Computed values

- ZnMg5Se4Te2 [P3m1]: HSE06 calculated E<sub>gap</sub> 1.8 eV
- FITeZr [R3m, no. 160], R3m order with 55% unlike pairs: LDA (remark: doubtful: it includes the strain energy of another functional's geometry) relative energy taking the R3m atomic ordering with 40% unlike-species pairs as zero 7.662 meV atom⁻¹
- SSe<sub>3</sub>SnW [Cm, no. 8]: r²SCAN+rVV10 V/N 24 Å³/atom
- AlScSi<sub>2</sub> [P-3m1, no. 164], on the lattice of YAlSi2: r²SCAN+SOC electronic density of states near the Fermi level (within about 0.2 eV) 0.282 states/eV per atom
- Ge<sub>4</sub>SSe<sub>4</sub>Sn [R3m, no. 160]: r²SCAN+rVV10 (remark: doubtful) hole effective mass m<sub>h</sub>* harmonically averaged over directions 0.175 m_e
- AlAs<sub>3</sub>Ga<sub>4</sub>Sb<sub>2</sub> [Imm2, no. 44], +1.5% biaxial strain in the (100) plane: r²SCAN0 calculated direct gap E<sub>g</sub>,dir 1.482 eV
- CrPt<sub>6</sub>V [P4/mmm, no. 123], +1.5% biaxial strain in the (001) plane: BEEF-vdW net magnetic moment μ 0.5 Bohr magnetons per atom
- Pd9AgBi2 [P4/mmm]: GGA-PBEsol C<sub>33</sub> 197.1 GPa, C<sub>44</sub> 68.08 GPa, Poisson's ratio from the Hill-averaged bulk and shear moduli 0.367, speed of sound (longitudinal, polycrystalline) 4.217 km s⁻¹, transverse wave speed c<sub>T</sub> in a polycrystalline solid 1.931 km s⁻¹, Debye temperature from elastic constants 256.1 K
- Al<sub>5</sub>CoTaTi<sub>3</sub> [P4mm, no. 99]: PET-OMat-S (machine-learned potential) C<sub>44</sub> 114.4 GPa, Poisson's ratio from the Hill-averaged bulk and shear moduli 0.250, speed of sound (longitudinal, polycrystalline) 6.339 km s⁻¹, transverse wave speed c<sub>T</sub> in a polycrystalline solid 3.658 km s⁻¹, Debye temperature from elastic constants 485.8 K
- BeCd<sub>2</sub>Se<sub>2</sub>Te [P3m1, no. 156]: r²SCAN min. optical phonon freq. at Γ (imag. as negative) 31.16 cm-1
- LaRuMnSi2 [C2]: HSE06 calculated E<sub>gap</sub> 0.0 eV
- CMo<sub>2</sub>N<sub>2</sub>Ta [P3m1, no. 156]: MS2 (remark: doubtful: it includes the strain energy of another functional's geometry) formation energy -0.5 eV/atom